DFT results

1. Sc4TiO8 (C2/m), +1.5% biaxial strain in the (010) plane: rev-vdW-DF2 volume 12.5 Å³ per atom
2. La4SnGe3 (Cm), -2% biaxial strain in the (010) plane: PET-OMat-S (machine-learned potential) (remark: without LO-TO splitting) highest zone-center phonon frequency 165 cm⁻¹
3. BeZn₃S₄ (P4̄3m), [001] axis strained by +1.6%, remaining dimensions unchanged: PBEsol theoretical band gap 2.67 eV
4. WV2C2Si (P63/mmc): r2SCAN density of states within about 0.4 eV of the Fermi level 0.713 states/eV per atom
5. Sc₂SbSe (P4/mmm), in the In₂SbSe lattice: PBEsol density of states within about 0.2 eV of the Fermi level 0.569 states/eV per atom, mean Fermi velocity 4.572 10⁵ m/s
6. LaBi₂As (C2/m): HISS theoretical band gap 0.00 eV
7. Ba₅Sb₂OTe (P4/mmm): SevenNet-0 (machine-learned potential) volume 39.4 Å³ per atom
8. ruthenium diselenide (C2/m): rVV10 (remark: without LO-TO splitting) highest zone-center phonon frequency 298 cm⁻¹